crystal  case  functional  remark  result
amorphous In-Ga oxide (In:Ga = 1:1)  O atom (bonded to 2 In and 1 Ga; 3.17 Å from the defect) at interstitial H (charge -1; as H on metal; nearest metals In at 1.7 Å, In at 2.0 Å, Ga at 3.2 Å, Ga at 3.5 Å and In at 3.5 Å)  HSE06 on r2SCAN geometries  such values missed their lab check; a learned potential made the glass; usually not the lowest form at this charge; includes a lasting rearrangement of the glass  quadrupole coupling C_Q of ¹⁷O 5.39 MHz
amorphous InGaZnO$_{4}$ quenched at 3 K/ps  O atom (bonded to 2 Ga and 1 Zn; 2.90 Å from the defect) at an O vacancy holding one H (charge -1; as H on metal; the missing O was bonded to 2 In and 1 Zn; nearest metals Zn at 1.4 Å, Ga at 1.5 Å, In at 2.4 Å, Zn at 2.9 Å and Zn at 3.5 Å)  r²SCAN  such values missed their lab check; a learned potential made the glass; metals trap two of the electrons, and in HSE06 such forms are almost never as stable as charge +1  quadrupole coupling C_Q of ¹⁷O 3.99 MHz; field-gradient asymmetry η 0.58
amorphous In-Ga-Zn oxide (In:Ga:Zn = 10:1:1)  O atom (bonded to 3 In; 2.68 Å from the defect) at an O vacancy holding two H (charge 0; as two H on metals; the missing O was bonded to 4 In; nearest metals In at 2.1 Å, In at 2.2 Å, In at 2.3 Å, In at 2.3 Å and In at 3.4 Å)  LAK on r2SCAN geometries  such values missed their lab check; a learned potential made the glass; the sign means little, as η is near 1  quadrupole coupling C_Q of ¹⁷O -4.19 MHz
amorphous In-Ga-Zn oxide (In:Ga:Zn = 1:3:6)  O atom (bonded to 2 In and 2 Zn; 3.93 Å from the defect) at an O vacancy holding two H (charge +2; as one H on metal and a hydroxyl; the missing O was bonded to 1 In, 1 Ga and 2 Zn; nearest metals Ga at 1.9 Å, Zn at 2.0 Å, Zn at 2.2 Å, In at 3.1 Å and Ga at 3.5 Å)  r²SCAN  such values missed their lab check; a learned potential made the glass; the sign means little, as η is near 1  quadrupole coupling C_Q of ¹⁷O -1.38 MHz; field-gradient asymmetry η 0.90
amorphous ternary oxide containing indium and gallium in a mole ratio of 1 to 5  O atom (bonded to 1 In and 2 Ga; 3.52 Å from the defect) at interstitial H (charge +1; as a hydroxyl; nearest metals In at 2.4 Å, Ga at 2.5 Å, In at 2.6 Å, Ga at 3.0 Å and Ga at 3.4 Å)  r²SCAN  such values missed their lab check; a learned potential made the glass  quadrupole coupling C_Q of ¹⁷O 5.78 MHz; field-gradient asymmetry η 0.11
amorphous multicomponent oxide with In, Ga and Zn cations in a mole ratio of 5:1:6  O atom (bonded to 3 In and 1 Zn at 1.96 to 2.54 Å), sample 2, generated by quenching, no defect introduced  r2SCAN with semicore states  such values missed their lab check; a learned potential made the glass  quadrupole coupling C_Q of ¹⁷O -2.71 MHz
amorphous In-Ga-Zn oxide (In:Ga:Zn = 5:1:3)  O atom (bonded to 3 In and 1 Zn; 3.23 Å from the defect) at interstitial H (charge -1; as H on metal; nearest metals In at 1.8 Å, Zn at 1.9 Å, In at 2.7 Å, Zn at 2.8 Å and Zn at 3.6 Å)  HSE06 on r2SCAN geometries  such values missed their lab check; a learned potential made the glass; usually not the lowest form at this charge  quadrupole coupling C_Q of ¹⁷O 1.87 MHz
amorphous multicomponent oxide with In, Ga and Zn cations in a mole ratio of 2:1:2  O atom (bonded to 1 In and 3 Zn at 1.95 to 2.22 Å), sample 3, generated by quenching, no defect introduced  HSE06 on r2SCAN geometries  such values missed their lab check; a learned potential made the glass  quadrupole coupling C_Q of ¹⁷O -3.71 MHz